At the r²SCAN level, tetragonal ordered Ta0.1Nb0.9 (space group P4/mmm, tetragonal) (remark: metallic, and in good metals electrons carry most of the heat) shows a B/G ratio of 6.90, a speed of longitudinal sound waves of 4.75 km/s, a transverse speed of sound of 1.66 km/s, a Debye sound velocity vD of 1.88 km/s, a θD of 214 K and a glass limit of κ_lat of 0.65 W/(m K). Measurements on Ta0.1Nb0.9 (alloy, Im-3m) find a Debye temperature of 271 K.
According to r²SCAN, monoclinic MnPt5 (space group C2/m, monoclinic) has a mean atoms-in-molecules (AIM) charge on Mn of 1.12 e and a mean atoms-in-molecules (AIM) charge on Pt of -0.22 e.
At the r²SCAN level, orthorhombic BaPtGa3 (space group Cmcm, orthorhombic) shows a worst-axis ρ0λ of 29.7 ×10⁻¹⁶ Ω m².
According to r²SCAN, orthorhombic Ga (space group Cmcm, orthorhombic) has an absorptive part of the interband relative permittivity at 0.5 eV of 20, an absorptive part of the interband relative permittivity at 0.75 eV of 33, an absorptive part of the interband relative permittivity at 1 eV of 55, an absorptive part of the interband relative permittivity at 1.25 eV of 41, an absorptive part of the interband relative permittivity at 1.5 eV of 40 and an absorptive part of the interband relative permittivity at 2 eV of 43.
At the r2SCAN+rVV10 level, orthorhombic C4N4S4Cl2 (space group Pbca, orthorhombic) shows an energy above the convex hull of 308 meV per atom, a cohesive energy of 4.42 eV per atom and a theoretical density of 2.13 g cm⁻³.
At the r²SCAN level, monoclinic RbSrPO4 (space group P21/m, monoclinic) shows an energy above the convex hull of 37 meV per atom, a cohesive energy of 5.31 eV per atom and a theoretical density of 3.69 g cm⁻³.
According to HSE06, monoclinic Na3SmY2S6 (space group C2/m, monoclinic) (remark: 4f levels left out) has a calculated energy band gap of 3.21 eV.
According to r²SCAN, tetragonal Y2MgPd3Ge4 (space group P-4m2, tetragonal) has an electron occupation of the 4d subshell per yttrium atom of 2.0, a centroid of the occupied Y 4d PDOS (EF = 0) of -2.36 eV, an electron occupation of the 4d subshell per palladium atom of 9.3, a centroid of the occupied Pd 4d PDOS (EF = 0) of -3.67 eV, an electron occupation of the 4s subshell per germanium atom of 1.4 and a centroid of the occupied Ge 4s PDOS (EF = 0) of -8.80 eV.